Computed values

r2SCAN predicts that trigonal ReVS4 (P-3m1) has a density of states within about 0.4 eV of the Fermi energy of 0.511 states/eV per atom, an electron spin polarization in an energy window around E_F of -1.26 % and a highest spin magnetic moment among all atomic sites of 0.726 Bohr magnetons.
PBE predicts that monoclinic ordered NiSi0.25Ge0.75 (Pm) (+3% biaxial strain in the (100) plane, other dimensions held) (remark: doubtful) has an E(ε) − E(0) of 20.34 meV per atom.
PBE gives BaNiO3-type barium titanium sulfide (+1% uniaxial strain along [1-100]) an a-axis lattice constant of 6.853 Å, a c-axis length of 5.840 Å, a ρ of 3.962 g/cm^3, a mean NN distance of 2.627 Å, a min. S–1NN distance of 2.435 Å and a longest center-to-vertex distance in the S coordination polyhedron of 2.440 Å. As measured, unstrained BaTiS3 (BaNiO3 type, P63/mmc) has a = 6.73, c = 5.829 Å (hexagonal axes, may be orthorhombic).
PBE gives vacancy-ordered double perovskite rubidium hexabromostannate (-0.5% biaxial strain in the (110) plane) an E(ε) − E(0) of 0.124 meV per atom and an average of the two in-plane principal stresses (tension taken as positive) of -0.089 GPa.